DFT results

When the etch step (*Si)2SiCl2 → the surface without it + SiCl2(g) (SiCl2 leaving; once the site has reacted with 1 HCl) on Si(100)-(2×1) passivated with one H per dimer atom (two per dimer) (1.18 nm^2 surface supercell) is calculated with HSE06-D3(BJ)//r2SCAN+rVV10 (remark: r2SCAN+rVV10 missed its lab check on barriers; a spin crossing wasn't calculated; the saddle may be that of another motion), the overall energy barrier, desorption included (largest energy rise from any state to any later state) is 3.75 eV. When the reaction CHNH* → HCN* + H* on Si-terminated C54-TiSi2(111) is calculated with rev-vdW-DF2 (remark: not checked against measurements), the surface reaction energy ΔE, each adsorbate in its own cell is 0.25 eV. We ran RPBE on Cl substituting for Al at the Σ3 (112)[1-10] symmetric tilt grain boundary in RhAl with the CsCl structure (one impurity atom per 0.87 nm²) (remark: not checked against measurements) and found that its ΔE_seg for the lowest-energy segregation site, bulk RhAl substitutional reference (negative = attractive) is -0.78 eV. We ran r²SCAN on N on O's site in amorphous InGaZnO4 of low density (4.75 g/cm³) (at an O site originally bonded to Ga at 1.83 Å, Zn at 2.00 Å, In at 2.06 Å) (remark: a learned potential made the glass; not checked against measurements, and a related check on crystals missed; one site in one model) and found that its (1+/1-) CTL above the VBM is 0.81 eV. We ran HSE06 + Boltzmann transport with a constant mean free path on BaAu intermetallic [Pnma, orthorhombic] (crystal structure from r²SCAN, cell edges b, c, a in order of increasing length) (remark: the same calculation in r2SCAN missed its lab check; the mean Hall coefficient's sign depends on the scattering that is assumed) and found that its ordinary Hall coefficient for B ∥ a and ωcτ ≪ 1 at 295 K (RH < 0 for electrons) is -1.23 ×10⁻¹⁰ m³/C, its initial slope dρ_H/dB of the ordinary Hall resistivity for B ∥ b at 295 K (negative if electron-like) is -4.58 ×10⁻¹⁰ m³/C, its ordinary weak-field Hall coefficient at 295 K with the field along the c axis (negative for electron-like carriers) is 1.63 ×10⁻¹⁰ m³/C and its direction-averaged ordinary low-field Hall coefficient RH at 295 K (negative for electrons) is -1.39 ×10⁻¹⁰ m³/C. We ran r2SCAN+rVV10 on the reaction AlH* + F* + H2(g) → AlH2* + HF(g) at the added Al atom (originally bonded to 5 F) on α-AlF3(01-12) plus one AlF3 unit (1.92 nm^2 surface supercell) (remark: not checked against measurements; a state may be metastable) and found that its ΔE_rxn for the ligand-uptake step is 2.33 eV. We ran r2SCAN with HSE06 band edges on the W interstitial in ordered Hf0.5Zr0.5O2 [P-1, triclinic] (ordered alloy, at the chemical-potential limit that minimizes the defect formation energy, μ_W = 0 eV referenced to the element) (remark: a lower state may be missing; an unsure finite-size correction; not checked against measurements) and found that its formation energy (charge +6, Fermi level at VBM) is -9.15 eV, its formation energy (charge +5, Fermi level at VBM) is -8.11 eV and its formation energy (charge +4, Fermi level at VBM) is -6.30 eV. When a free-standing (101) film of 8 cation layers cut from polar orthorhombic (Pca21) HfO2 (polar axis c, with 1 × (O²⁻ added on the positive face and O²⁻ taken off on the negative face) per 36 Å² cell) is calculated with r2SCAN+rVV10 (remark: not checked against measurements), the mean QTAIM charge of the cations in cation plane 1 from the surface at the positive end of the polarization is 2.56 e, the mean QTAIM charge of the cations in cation plane 2 from the surface at the positive end of the polarization is 2.64 e, the mean QTAIM charge of the cations in cation plane 3 from the surface at the positive end of the polarization is 2.66 e, the mean QTAIM charge of the cations in cation plane 4 from the surface at the positive end of the polarization is 2.66 e, the mean QTAIM charge of the cations in cation plane 5 from the surface at the positive end of the polarization is 2.66 e and the mean QTAIM charge of the cations in cation plane 6 from the surface at the positive end of the polarization is 2.65 e. When Cu on the Zn site paired with a Zn vacancy in ZnO (zinc oxide) (charge +1, spin 2, about C1 symmetry, nucleus: Zn with 4 O at 1.94 to 2.01 Å, 4.55 Å from the atom with the most spin) is calculated with PBEsol on HSE06 geometries (remark: the ground state is unsure; sensitive to the k-mesh; the isotropic part lacks core polarization), the ⁶⁷Zn isotropic hyperfine interaction A_iso is -3.91 MHz and the ⁶⁷Zn dipolar hyperfine coupling T (A∥ = a_iso + 2T) is -0.46 MHz. When an isolated neutral Cd–Re atom pair (lowest electronic state found, classical scattering, repulsive part of the potential, vs. center-of-mass energy) is calculated with scalar-relativistic CCSD(T) (remark: not checked against measurements; less sure, as one determinant describes the pair poorly), the transport cross section at 100 eV is 5.47 Å². We ran RPBE//rev-vdW-DF2 on the reaction CH3CH(CH2)NC(CH3)NCH(CH3)CH3* → CH3CH(CH)NC(CH3)NCH(CH3)CH3* + H* on Al/Co-terminated CoAl(110) (remark: not checked against measurements; the program warned about an electronic state) and found that its surface reaction energy ΔE, each adsorbate in its own cell is -0.13 eV. We ran r²SCAN on the H interstitial in sinoite (Si2N2O) (q = -1) and found that its q_Bader(Si) for one atom 1.5 Å from the defect center is 3.06 e, its q_Bader(O) for one atom 2.2 Å from the defect center is -1.64 e, its 3-atom average of the N net atomic charge (Bader) at 2.4 Å from the defect center is -2.30 e, its q_Bader(Si) for one atom 2.6 Å from the defect center is 3.12 e, its q_Bader(O) for one atom 2.6 Å from the defect center is -1.64 e and its q_Bader(Si) for one atom 2.8 Å from the defect center is 3.12 e. We ran r²SCAN on P on the Si site paired with the O interstitial in beta-Si3N4 (minimum-energy configuration at every charge state) (remark: the supercell may bias an open shell's anisotropy; not checked against measurements) and found that its P_min (q = 0), lowest principal value of the elastic dipole tensor Pij (P > 0 for expansion) is -9.9 eV, its median of the three elastic dipole tensor eigenvalues for the defect with charge 0 (positive when the crystal tends to expand) is 7.5 eV and its highest principal component of the elastic dipole tensor, P_max (charge state 0, positive for expansion of the host) is 11.6 eV. When the reaction Si-O + H2O → Si-OH + H-O of one molecule with one Si-O bond in organosilicate glass (SiCOH) with one methyl group to each Si (modelled as Si22C22O33H66) (at one 1.63 Å bond picked as typical, with the attacked Si bonded to 3 O and 1 C, and the leaving O to 2 Si at an angle of 130° to the bond) is calculated with PBE0-D3(BJ) on r2SCAN+rVV10 geometries (remark: barely checked against measurements; the glass is a bond-switching model; probably about 0.2 eV too low, to judge by coupled cluster on molecules), the energy of the activated complex relative to the free gas and the bare glass is 1.33 eV and the reaction barrier measured from the molecule's most stable state beside the bond is 1.71 eV. When the gas-phase reaction HF + Si(OCH3)(OSiH3)3 → Si(OH)(OSiH3)3 + CH3F (second reactant: a molecular model of a methoxy group; surface modeled: silica) is calculated with ωB97X-D3(BJ), the length of the newly formed H–O bond in the first product is 0.96 Å, the BO_Mayer(H–O) of the new bond in product 1 is 0.93, the new C–F bond length in the second product is 1.39 Å, the Mayer bond order (MBO) of the newly formed C–F bond in the second product is 0.86 and the Hirshfeld (stockholder) charge on the second product's C atom is -0.01 e. When gaseous TaCl5(NMe3) is calculated with PBE0-D3(BJ), the total dipole moment is 4.99 D, the orbital energy of the HOMO is -8.42 eV, the computed E_LUMO − E_HOMO is 5.27 eV, the E_ZPVE is 344.6 kJ mol⁻¹, the standard absolute molar entropy, 298 K is 519 J/(mol K) and the harmonic frequency of the strongest IR band is 355 cm-1.